DFT results

Formula  Space group  Theory  Largest local magnetic moment (spin contribution) [Bohr magnetons]
CrInS₃  Cmc2₁  LDA+U  3.167